Simulation summary

Compound, Symmetry, System, Theory, Remark, Result
NiCl2* + Si* → NiCl* + SiCl* on Si-terminated NiSi2(111), -, -, harmonic transition-state theory on optB88-vdW//rev-vdW-DF2, "the same calculation in rev-vdW-DF2 missed its lab check on barriers; the path may rise further; the barrier may be too low, as DFT didn't follow the whole path; a lower minimum lies just before the saddle; only an estimate, as no saddle converged", "lg(k_f/s⁻¹) at 200 °C, site-normalised, unit coverages 10.3; lg(k_f/s⁻¹) at 300 °C, site-normalised, unit coverages 10.7; lg(k_f/s⁻¹) at 400 °C, site-normalised, unit coverages 11.0"
amorphous HfO2 with 6.7 OH/nm², -, "reaction O-H* + HfCp(NMe2)3 → O-Hf(C5H5)(NMe2)2* + HNMe2 (HfCp(NMe2)3 = (cyclopentadienyl)tris(dimethylamido)hafnium) at a full inhibitor layer of 3-hexyne (bound by hexyne + H* → C6H11*; 2.5 per nm²), less one molecule per cell,, A = 1.19 nm² per cell", r2SCAN+rVV10, not checked against measurements; one patch of a glass that a learned potential made, "energy of the transition state with respect to the separated reactants -0.35 eV; barrier height measured from the adsorbed state 0.73 eV; TS energy on the inhibited surface relative to that on the uninhibited surface, each at its best site 1.38 eV"
diamond cubic Si, -, "osmium at an interstitial site, charge 0, spin 1, about Td symmetry, nucleus: Si with 4 Si at 2.32 to 2.39 Å and 1 Os at 2.45 Å, 2.45 Å from the atom with the most spin, mean of 4 alike", r2SCAN on HSE06 geometries, -, integrated spin magnetization in the atom's Voronoi volume 0.158 electrons
a 6-atom Co cluster on Mo(110), -, "lowest form found, unreacted with the surface", r2SCAN+rVV10, this method missed its lab check; its magnetic state differs between methods, "average adatom–adatom binding energy per atom of the cluster, isolated-adatom reference (positive = attractive) 0.36 eV; energy to remove one atom from the cluster as an isolated adatom 0.61 eV; energy released per atom on forming the adsorbed cluster from free gas-phase atoms (positive if exothermic) 4.59 eV; energy cost of dividing into two surface-bound clusters with 4 and 2 atoms 0.74 eV; energy cost of dividing into two surface-bound clusters with 3 and 3 atoms 0.96 eV"
β-Si3N4, P63/m, "hydrogen at an interstitial site neighboring oxygen at an interstitial site, spin magnetic moments of 1 and 0 μB in charge states 0 and -1, respectively, metastable in charge state -1", DD-r2SCAN, "one charge is never the lowest (negative U); such barriers missed their lab check, and real ones can be far lower", Marcus barrier for electron capture in charge state 0 2.15 eV; Marcus barrier for valence-band hole capture by the -1 charge state 0.03 eV
a 3-layer stack of H-MoTe2 in AbA BaB AbA stacking, -, "sites lettered from the bottom, anions in capitals", r2SCAN+rVV10, -, in-plane lattice constant held at the single-layer value 3.536 angstrom
two-atom system of uncharged Ga and Tc in free space, -, energetically lowest electronic state obtained, scalar-relativistic r2SCAN, -, highest occupied one-electron energy level at an internuclear separation of 2.2 Å -4.38 eV
monoclinic InGaZnO4, P2/m, "indium self-interstitial, Ga and Zn ordered in rows, charge +3, on the In site with 6 O at 2.17 to 2.23 Å, atom: In with 5 O at 2.03 to 2.20 Å and 1 Zn at 2.90 Å, part of the defect", PBEsol ΔSCF on r2SCAN geometries, "such values missed their lab check, which had only other elements", ΔE_B(In 3d) relative to the perfect-crystal In site average 1.27 eV